Simulation summary

MoN in P63/mmc (+4.5% shear strain between [0001] and [11-20]) was studied in r²SCAN, where its computed bandgap energy equals 0.00 eV. Experimentally, unstrained MoN (hexagonal, ordered, P63mc) has a band gap of 0 eV (a metal, no gap). Within HSE, lead(II) selenide in I4/mmm is found to have an optical absorption threshold at 10 per micron of 1.948 eV, a reflectivity at 589 nm of 41.40 %, a refractive index at 589 nm of 4.524, an extinction coefficient k at 589 nm of 0.606, a refractive index at 193 nm of 0.876 and an extinction coefficient k at 193 nm of 1.472. Experimentally, PbSe (Fm-3m) has a refractive index of 4.7. elemental tin in R3̄m was studied in SOGGA, where its computed bandgap energy equals 0.00 eV. Experimentally, Sn (α (gray tin)) has a band gap of 0.0 eV. ordered NbNiGe₀.₅Si₀.₅ in Pmc2₁ was studied in PET-OMat-S (machine-learned potential), where its E_form equals -0.61 eV per atom. NbCo₆Ag₅ in Cmmm was studied in SevenNet-l3i5 (machine-learned potential), where its atomic volume equals 14.6 A^3/atom. Within BEEF-vdW, AgPtB in P-3m1 (-3% uniaxial strain along [11-20]) (remark: doubtful: the cells may differ in a second way, such as a distortion that only some of them made, so their differences needn't come from the stated change) is found to have a density of states within about 0.4 eV of the Fermi energy of 0.370 states/eV per atom. ZrSn₂Te₆ in P3̄1c was studied in rev-vdW-DF2, where its density of states within about 0.4 eV of the Fermi energy equals 0.732 states/eV per atom. Within DFT-LDA, AuSnSb in P4̄3m (remark: doubtful) is found to have a density of states within about 0.4 eV of the Fermi energy of 0.352 states/eV per atom. ordered In₀.₅Sc₀.₅N in P3̄m1 (on the lattice of GaScN2) was studied in HLE16, where its computed bandgap energy equals 2.52 eV. Within GGA-PBEsol, Sc₅GaN₆ in C2/m (+2% biaxial strain in the (001) plane) is found to have an atomic volume of 11.3 A^3/atom. Within PBEsol+DMFT, TiAg₂Al in Fm3̄m (on the lattice of TiCu2Al) is found to have a largest screened d-shell local moment in the paramagnetic phase of 0.208 μ_B, an instantaneous d-shell moment (maximum over sites) of 1.689 μ_B and a quasiparticle mass enhancement of 1.198. Within SevenNet-0 (machine-learned potential), Sr₂LaTaO₆ in R3̄ is found to have an atomic volume of 15.6 A^3/atom.